- gaseous Al(CH3CH(CH3)O)(CH3O)2: ωB97X-D3(BJ) dipole moment μ 0.28 D
- gaseous NbF5(NCMe), name: (acetonitrile)pentafluoroniobium: ωB97M-V without VV10//ωB97X-D3(BJ) μ 7.99 D
- gaseous GaC6H13O3, the monomer of Ga2(C4H7O3)2(Me)4 (C4H7O3 has SMILES COC(=O)C(C)[O-]), from the crystalline phase in P21 with Z_prim = 2: rev-vdW-DF2 dipole moment μ 4.23 D, lowest ω_harm 39 1/cm
- gaseous Y(NEtMe)2(OH), name: bis(ethylmethylamido)(hydroxo)yttrium: ωB97M-V without VV10//ωB97X-D3(BJ) μ 0.69 D
- gaseous Li(C17H35N4) (C17H35N4 has SMILES CCN(CC)CCN=C(C)C=C(C)[N-]CCN(CC)CC), from the solid, SG P-1, 4 formula units in the primitive cell: rev-vdW-DF2 dipole moment μ 4.10 D, Li-N bond length (avg.) 2.050 angstrom
- gaseous MgC12H20N2, the monomer of Mg2(C8H11N2)2(tBu)2 (C8H11N2 has SMILES CC(C)N=Cc1ccc[n-]1), from the solid, SG P-1, 1 formula unit in the primitive cell: rev-vdW-DF2 dipole moment μ 3.47 D, lowest ω_harm 15 1/cm
- gaseous Ir(N(CH3)2)(CO)4: ωB97X-D3(BJ) dipole moment μ 1.21 D
- gaseous Ti(C2H5)2F2: ωB97X-D3(BJ) dipole moment μ 2.16 D
- gaseous MoO(HCOO)Cl2: ωB97X-D3(BJ) dipole moment μ 4.06 D
- gaseous Zr(NHMe)(NMe2)3, name: tris(dimethylamido)(methylamido)zirconium: ωB97M-V without VV10//ωB97X-D3(BJ) μ 0.40 D
- gaseous GaCl2(NiPr2), name: dichloro(diisopropylamido)gallium: ωB97M-V without VV10//ωB97X-D3(BJ) μ 3.19 D
- gaseous Te(tBu)Cl, name: (tert-butyl)chlorotellurium: ωB97M-V without VV10//ωB97X-D3(BJ) μ 2.79 D
- gaseous IrC8ClH12, the monomer of Ir2(cod)2Cl2, from the crystal with space group Pbca, 8 formula units per primitive cell: rev-vdW-DF2 dipole moment μ 4.31 D
- gaseous InH2(CH3): ωB97X-D3(BJ) dipole moment μ 0.74 D
- gaseous GeCl2(OH)2: ωB97X-D3(BJ) dipole moment μ 0.75 D
- gaseous SiH2INHC(CH3)3: ωB97X-D3(BJ) dipole moment μ 2.64 D